SrPt3Ga2 [P6/mmm] / PET-MAD-S 1.6 (machine-learned potential) / formation energy per atom: -0.94 eV atom⁻¹
Pt₅Cu [#38] / EAM (force field) / highest Γ-point phonon frequency of the simulation cell: 191.8 cm-1
Rb₂YScS₄ [#164] / PBEsol (remark: without LO-TO splitting) / highest Γ-point phonon frequency: 334 cm-1
Ta₅Al [#65] / PBEsol / DOS within ~0.2 eV of E_F: 0.924 states/eV per atom
Y2Co2Ga [Immm] / HSE06 / DOS within ~0.2 eV of E_F: 0.519 states/eV per atom
RbNaCdF₆ [#149] / LDA / DOS within ~0.2 eV of E_F: 1.186 states/eV per atom
ordered Ge₀.₂Si₀.₈ [#119], at 1.5 gigapascals / r²SCAN (remark: without LO-TO splitting) / highest Γ-point phonon frequency: 510 cm-1
Li₂MgZnN₂ [#160] / r²SCAN / lattice parameter a: 3.476 Å / c lattice constant: 16.98 Å / crystal density: 3.689 g/cc / mean distance to the closest neighbouring atom: 2.090 Å / shortest center-to-vertex distance in the Zn coordination polyhedron: 2.097 Å / longest Zn–neighbour distance in the first coordination sphere: 2.423 Å
CaCo₂O₆ [#162], +2.25% [112̄0] uniaxial strain / TM / DOS within ~0.2 eV of E_F: 0.517 states/eV per atom / spin polarization around the Fermi energy: -99.97 % / maximum local spin moment: 1.047 μ_B
Na2CuAg3Cl6 [C2] / LDA (remark: doubtful: it includes the strain energy of another functional's geometry) / alloy formation enthalpy from the P4̄m2 parent compounds CuAgCl₂ and NaAgCl₂: -2.543 meV per atom
TiTaAu [#129] / r²SCAN / crystal density: 13.68 g/cc / mean distance to the closest neighbouring atom: 2.762 Å / lattice parameter a: 3.344 Å / c lattice constant: 9.241 Å / mean distance d_avg of the 14 nearest atoms from the Ta site: 3.019 Å
TaMnIrNi [Pmmm] / MACE-MPA-0 (machine-learned potential) / polycrystalline shear modulus in the Voigt-Reuss-Hill approximation: 111.8 GPa / isotropic Young's modulus in the Voigt–Reuss–Hill (VRH) scheme: 286.4 GPa / Poisson's ratio ν_H in the Hill approximation: 0.280 / polycrystalline P-wave velocity: 5.015 km/s / v_t (polycrystal): 2.771 km/s / Debye temperature Θ_D from the average sound velocity: 382.6 K
ScNbO₄ [#12] / r²SCAN+D3(BJ)-ATM (remark: doubtful: it includes the strain energy of another functional's geometry) / formation energy per atom: -3.36 eV atom⁻¹
ordered InP₀.₂₅As₀.₇₅ [#6] / PET-OMAD-S (machine-learned potential) / formation energy per atom: -0.19 eV atom⁻¹
NaN₃ [#140] / optPBE-vdW / lowest zone-center optical phonon frequency (negative if imaginary): 122.5 cm-1
In5GaP4Sb2 [C222], +1% uniaxial strain along [010] / MACE-MPA-0 (machine-learned potential) / average volume per atom: 28.6 Å3/atom